## Fe2IrZn intermetallic [Cmmm, #65], magnetic ordering: UUD
LDA (VWN) results
theoretical band gap: 0.00 eV

## SrAsH [R3m]
HSE06 results
theoretical band gap: 1.34 eV

## K3Ag3SbAs [R3m, #160]
evGW0@PBEsol results
theoretical band gap: 1.89 eV

## In2AlNAs2 [P-3m1, #164]
OFR2 results
theoretical band gap: 0.00 eV

## CoNi7B4 (cobalt nickel boride) [Amm2, #38]
r2SCAN results
theoretical band gap: 0.00 eV

## Ni10SnSiSe4 [Cmmm, #65], -1.6% [001] uniaxial strain
rev-vdW-DF2 results
theoretical band gap: 0.00 eV

## Hf2Mn3Ir intermetallic [R-3m, #166], parallel spin configuration
AM05 results
theoretical band gap: 0.00 eV

## TiFe4In intermetallic [F-43m, #216]
AM05+SOC results
remark: doubtful
theoretical band gap: 0.00 eV

## PbHfS3 (lead hafnium sulfide) [Pm-3m, #221]
r2SCAN50 results
theoretical band gap: 3.75 eV

## GdAu2Mg [Fm-3m], on the lattice of GdAu2Li
HSE06 results
theoretical band gap: 0.00 eV

## Ag4CuCl5 (silver copper chloride) [R3m, #160]
B3LYP results
theoretical band gap: 2.34 eV

## Mn7Ru intermetallic [Im-3m, #229]
rMS-RPBEl results
remark: doubtful: the cell isn't fully relaxed
theoretical band gap: 0.00 eV

## MgCdSe2 [Amm2], -0.5% biaxial strain in the (100) plane
PBEsol results
theoretical band gap: 1.38 eV

## Sc5P4S [I4/mmm]
HSE06 results
theoretical band gap: 0.00 eV

## C4Cl3CoO4Pb [R3]
LDA+U results
theoretical band gap: 1.63 eV

## Ca3PbSe4 [I4/mmm]
revTPSS results
theoretical band gap: 1.49 eV

## In7PN4Sb2 [R3m, #160]
HSE06 results
theoretical band gap: 0.00 eV

## Ir2PbB2 [I4/mmm]
SCAN results
theoretical band gap: 0.00 eV

## Pb2ZnSeTe2 [I4/mmm, #139]
LDA results
theoretical band gap: 0.00 eV

## zinc selenide, initially cubic ZB
r2SCAN results
theoretical band gap: 1.87 eV
experimental value: band gap 2.8 eV (bulk)

## Ga2PAs [P-3m1], on the lattice of Al2PAs
HSE06 results
theoretical band gap: 0.00 eV
experimental value: unstrained GaP0.5As0.5 (alloy, F-43m): band gap 2.05 eV

## MoRh [P4/mmm], -1.6% biaxial strain in the (001) plane
HSE06 results
theoretical band gap: 0.00 eV
experimental value: unstrained MoRh (phase not stated): band gap 0 eV (a metal, no gap)

## Hg2GeSe4 [I-42m, #121]
GW (G0W0@r2SCAN) results
theoretical band gap: 1.45 eV
experimental value: Hg2GeSe4 (low-temperature tetragonal, I-4): band gap 1.17 eV

## copper(II) sulfate [C2/c, #15]
PBEsol+DMFT results
theoretical band gap: 4.05 eV

## FePt2Pd intermetallic [Pmmm, #47], same cell size and shape as FePt2Ni
HISS results
theoretical band gap: 0.00 eV

## SnSi6C7 [Imm2, #44]
evGW0@r2SCAN results
theoretical band gap: 1.59 eV

## iridium, [110], [001] shear strain component = +1.5%
HSE06 results
theoretical band gap: 0.00 eV
experimental value: unstrained Ir (fcc, Fm-3m): band gap 0 eV (a metal, no gap)

## Ba2HfSe4 (barium hafnium selenide) [P2_1/m, #11], [100], [010] shear strain component = +1.12%
HSE06 results
theoretical band gap: 3.00 eV

## LaInS2 (lanthanum indium sulfide) [R-3m, #166]
HSE06 results
theoretical band gap: 2.12 eV

## silane [I-43m, #217], biaxially strained by -0.8% in the (111) plane
revPBE0 results
theoretical band gap: 9.11 eV

## MgTi2O4 (magnesium titanium oxide) [Cmcm, #63], +3% biaxial strain in (001), no Poisson relaxation
MS-B86bl results
theoretical band gap: 0.00 eV

## SeTe [C2/m, #12]
MN12-SX results
theoretical band gap: 0.00 eV
experimental value: Se0.5Te0.5 (alloy, P3121): optical gap 0.75 eV (approximate, nominal composition, optical absorption)